Calculated properties

| compound | space group | case | functional | remark | result |
|---|---|---|---|---|---|
| Hf6Ga2C | P4/mmm | on the lattice of Ti6Ga2C | PBEsol+SOC | - | density of states within about 0.2 eV of the Fermi level 0.623 states/eV per atom |
| TiIrCoAl | F-43m | - | DFT (r2SCAN) | - | density of states within about 0.2 eV of the Fermi level 0.270 states/eV per atom; mean Fermi velocity 4.580 10⁵ m/s; spin polarisation near the Fermi level 99.90 %; largest spin moment on one atom 1.286 μB |
| BaAu2P4 | I4/mmm | - | LAK | - | density of states within about 0.2 eV of the Fermi level 0.279 states/eV per atom |
| BaIn2 | Imma | (001) plane strained biaxially by -1.5% | DFT (PBEsol) | - | density of states within about 0.2 eV of the Fermi level 0.267 states/eV per atom; energy relative to the unstrained cell 2.844 meV/atom; mean in-plane stress, positive in tension -0.995 GPa |
| Nb5Cr | Cmmm | at 15 GPa | r2SCAN+rVV10 | - | density of states within about 0.2 eV of the Fermi level 1.121 states/eV per atom |
| Ca3In2Sn | Cmmm | - | BEEF-vdW | doubtful | density of states within about 0.2 eV of the Fermi level 0.406 states/eV per atom |
| LiMgPdSn | F-43m | - | OFR2 | - | density of states within about 0.2 eV of the Fermi level 0.269 states/eV per atom; mean Fermi velocity 9.727 10⁵ m/s |
| SrNi2Si | R-3m | - | DFT (r2SCAN) | - | density of states within about 0.2 eV of the Fermi level 0.575 states/eV per atom; mean Fermi velocity 5.114 10⁵ m/s; Drude plasma energy (mean over directions) 5.536 eV; Drude plasma energy (in the basal plane) 6.675 eV; Drude plasma energy (along c) 1.679 eV; resistivity times mean free path, ρλ (mean over directions) 10.48 10⁻¹⁶ Ω m² |
| TaPt2 | Cmcm | - | AM05 | - | density of states within about 0.2 eV of the Fermi level 0.457 states/eV per atom |
| CaZrCo2 | P4/mmm | fixed CaZrIr2 cell | DFT (LDA) | - | density of states within about 0.2 eV of the Fermi level 0.836 states/eV per atom; largest spin moment on one atom 0.000 μB |
| Y3Ni2Au | P4/mmm | fixed Y3Ni2Cu cell | hybrid DFT (HSE06) | - | density of states within about 0.2 eV of the Fermi level 0.523 states/eV per atom |
| MgNiPd2 | P4/mmm | - | DFT (PBEsol) | doubtful | density of states within about 0.2 eV of the Fermi level 0.736 states/eV per atom; mean Fermi velocity 3.311 10⁵ m/s |
| Pb2SiGe3 | P3m1 | - | DFT (r2SCAN) | - | density of states within about 0.2 eV of the Fermi level 0.120 states/eV per atom |
| HfIr | P4/mmm | - | HSEsol | - | density of states within about 0.2 eV of the Fermi level 0.555 states/eV per atom; mean Fermi velocity 6.146 10⁵ m/s |
| Ti2RhPtGa2 | P-6m2 | (0001)-plane biaxial strain: +2.4%, cell clamped out of plane | DFT (r2SCAN) | - | density of states within about 0.2 eV of the Fermi level 0.557 states/eV per atom; energy relative to the unstrained cell 23.17 meV/atom; mean in-plane stress, positive in tension 9.732 GPa |
| ZnGa3Al4 | Imm2 | - | HSEsol | - | density of states within about 0.2 eV of the Fermi level 0.325 states/eV per atom |
| CrMn2Si | Fm-3m | - | r2SCAN+rVV10 | - | density of states within about 0.2 eV of the Fermi level 0.639 states/eV per atom; mean Fermi velocity 2.364 10⁵ m/s |
| MgLaSn2 | P4/mmm | - | rev-vdW-DF2 | - | density of states within about 0.2 eV of the Fermi level 0.575 states/eV per atom |
| Sc3CoIn2 | P4/mmm | +1.2% biaxial strain in the (110) plane | BEEF-vdW | - | density of states within about 0.2 eV of the Fermi level 0.518 states/eV per atom; largest spin moment on one atom 1.078 μB; energy relative to the unstrained cell 2.545 meV/atom; mean in-plane stress, positive in tension 1.613 GPa |
| SrAgSi3 | I4mm | - | DFT (PBEsol) | - | density of states within about 0.2 eV of the Fermi level 0.238 states/eV per atom |
| SrCu3Ga | I4mm | - | HSE12 | - | density of states within about 0.2 eV of the Fermi level 0.333 states/eV per atom |
| Lu5N4 | R-3m | fixed Sc5N4 cell | optB88-vdW | - | density of states within about 0.2 eV of the Fermi level 0.248 states/eV per atom |
| delta-AuSn | - | (0001)-plane biaxial strain: +2.4%, cell clamped out of plane | DFT (PBEsol) | - | density of states within about 0.2 eV of the Fermi level 0.340 states/eV per atom; mean Fermi velocity 11.29 10⁵ m/s; mean in-plane stress, positive in tension 4.128 GPa |
| YTe | P4/nmm | on the lattice of ScTe | DFT (LDA) | - | density of states within about 0.2 eV of the Fermi level 0.424 states/eV per atom; mean Fermi velocity 6.382 10⁵ m/s |
| Ir3Ge | I4/mcm | - | MS1 | - | density of states within about 0.2 eV of the Fermi level 0.526 states/eV per atom |
| Ag2CdPbTe4 | I-42m | - | DFT (LDA) | - | density of states within about 0.2 eV of the Fermi level 0.226 states/eV per atom; shear modulus (Hill average) 12.34 GPa; Young's modulus (Hill average) 34.04 GPa; elastic constant C11 57.24 GPa; elastic constant C12 42.02 GPa; elastic constant C13 42.18 GPa |
| InGeSb2 | R-3m | - | hybrid DFT (HSE06) | - | density of states within about 0.2 eV of the Fermi level 0.430 states/eV per atom; mean Fermi velocity 10.82 10⁵ m/s |
| Au4Ag2ZnCd | I4/mmm | +2% axial strain in the [110] direction | LDA (VWN) | - | density of states within about 0.2 eV of the Fermi level 0.298 states/eV per atom |
| Hf4Si3Ge | Pmm2 | - | DFT (r2SCAN) | - | density of states within about 0.2 eV of the Fermi level 0.327 states/eV per atom |
| SrYIn4 | I-4m2 | - | DFT (PBEsol) | - | density of states within about 0.2 eV of the Fermi level 0.624 states/eV per atom |
| CdSn3Se4 | P4/mmm | - | DFT (LDA) | - | density of states within about 0.2 eV of the Fermi level 0.126 states/eV per atom |
| PtTe | R-3m | - | OFR2 | - | density of states within about 0.2 eV of the Fermi level 0.470 states/eV per atom; mean Fermi velocity 7.812 10⁵ m/s |